Within MACE-MPA-0 (machine-learned potential), a neutral Mo vacancy defect in ordered W₁.₅Mo₁.₅Al (space group R32, No. 155) (32-atom cell, chemical potentials of the pure elements) is found to have a formation energy E_f of 3.0 eV.
Within PBEsol, the neutral H interstitial in ordered Hf₀.₅Ti₀.₅Si₂ (space group Pmma, No. 51) (48-atom cell, chemical potentials of the pure elements) is found to have a formation energy E_f of 0.9 eV.
Within MACE-MPA-0 (machine-learned potential), a neutral Ir vacancy defect in IrPd₇ (space group Fm-3m, No. 225) (in the iridium-rich limit, using a cell of 32 atoms) is found to have a formation energy E_f of 0.8 eV.
Within r²SCAN+rVV10, a neutral B interstitial in Sr2AuIn7 (space group P4mm) (30-atom cell, from the pure elements) (remark: doubtful: it includes the strain energy of another functional's geometry) is found to have a formation energy E_f of 2.8 eV.
A neutral La vacancy in LaPd6Bi (space group P4/mmm) (32-atom cell, from the pure elements) was studied in optB88-vdW (remark: doubtful: it includes the strain energy of another functional's geometry), where its formation energy E_f equals 4.3 eV.
A neutral Mo vacancy defect (site 3 of 4) in Mo₄C₃ (space group R3m, No. 160) (in the molybdenum-rich limit, using a cell of 28 atoms) was studied in TM (remark: doubtful: it includes the strain energy of another functional's geometry), where its formation energy E_f equals 2.9 eV.
Within SCAN, a neutral Sr interstitial in SrMg2Sn2 (space group P4/nmm) (30-atom cell, from the pure elements) (remark: doubtful: it includes the strain energy of another functional's geometry) is found to have a formation energy E_f of 1.9 eV.
A neutral C vacancy defect in GeSi₆C (space group Pmm2, No. 25) (32-atom cell, chemical potentials of the pure elements) was studied in rev-vdW-DF2 (remark: doubtful: it includes the strain energy of another functional's geometry), where its formation energy E_f equals 0.5 eV.
A neutral O vacancy defect (site 2 of 2) in YLuSc₂O₆ (space group R3, No. 146) (40-atom cell, chemical potentials of the pure elements) was studied in r²SCAN+D3(BJ), where its formation energy E_f equals 7.2 eV.
Within MACE-MPA-0 (machine-learned potential), a neutral Co vacancy (16-fold site) in ZrCo5 (space group F-43m) (24-atom cell, Co-rich) is found to have a formation energy E_f of 1.5 eV.
Within SevenNet-l3i5 (machine-learned potential), a neutral Ir vacancy defect in RuIrO₄ (space group Cmmm, No. 65) (24-atom cell, chemical potentials of the pure elements) is found to have a formation energy E_f of 2.7 eV.
A neutral Rb vacancy defect in RbLiCrO₄ (space group P31c, No. 159) (42-atom cell, chemical potentials of the pure elements) was studied in r²SCAN+rVV10 (remark: doubtful: it includes the strain energy of another functional's geometry), where its formation energy E_f equals 6.1 eV.
A neutral Pb-on-Se antisite (next to 2 Cd and 4 Sn) in PbCdSn2Se4 (space group Pmmm) (32-atom cell, from the pure elements) was studied in LDA (remark: doubtful: it includes the strain energy of another functional's geometry), where its formation energy E_f equals 1.7 eV.
Within PET-OMAD-S (machine-learned potential), a neutral N vacancy defect (site 2 of 4) in TaNb₂N₃ (space group P-3m1, No. 164) (48-atom cell, chemical potentials of the pure elements) is found to have a formation energy E_f of 2.3 eV.
The neutral H interstitial in YInAl₂N₄ (space group I-4, No. 82) (40-atom cell, chemical potentials of the pure elements) was studied in r²SCAN, where its formation energy E_f equals 1.5 eV.
Within LDA, a neutral native Ba interstitial in Ba₂AuP (space group R-3m, No. 166) (28-atom cell, chemical potentials of the pure elements) (remark: doubtful: it includes the strain energy of another functional's geometry) is found to have a formation energy E_f of -0.6 eV.
Within r²SCAN, the neutral H interstitial in V₄C₃ (space group Cmmm, No. 65) (in the carbon-rich limit, using a cell of 28 atoms) is found to have a formation energy E_f of -0.5 eV.
Within r²SCAN, neutral La on the Sc site (site 2 of 2) in LaLuSc₂Se₆ (space group P3m1, No. 156) (30-atom cell, chemical potentials of the pure elements) (remark: doubtful: it includes the strain energy of another functional's geometry) is found to have a formation energy E_f of -1.1 eV.
Neutral Pt on the Cu site (site 2 of 3) in PtCu₆ (space group R-3m, No. 166) (in the copper-rich limit, using a cell of 28 atoms) was studied in HSE06 (remark: doubtful: it includes the strain energy of another functional's geometry), where its formation energy E_f equals 0.5 eV.
Within r²SCAN, a neutral native N interstitial in Zr₂N₂O (space group I4/mmm, No. 139) (25-atom cell, chemical potentials of the pure elements) is found to have a formation energy E_f of 2.7 eV.
Within PET-OMat-S (machine-learned potential), a neutral Pt vacancy defect in CoPtNi₆ (space group P4/mmm, No. 123) (32-atom cell, chemical potentials of the pure elements) is found to have a formation energy E_f of 1.7 eV.
Within r²SCAN, neutral Al on the Sc site in CaScPt₂Al (space group I-4m2, No. 119) (25-atom cell, chemical potentials of the pure elements) is found to have a formation energy E_f of 0.1 eV.
Within HSE06, a neutral Y vacancy defect in Ca₂YAg (space group P4mm, No. 99) (32-atom cell, chemical potentials of the pure elements) (remark: doubtful: it includes the strain energy of another functional's geometry) is found to have a formation energy E_f of 1.1 eV.
Within PBEsol+D3(BJ), neutral P on the Al site (site 3 of 3) in ordered Ga₀.₂₅Al₀.₇₅As₀.₅P₀.₅ (space group Pm, No. 6) (32-atom cell, chemical potentials of the pure elements) (remark: doubtful: it includes the strain energy of another functional's geometry) is found to have a formation energy E_f of 2.9 eV.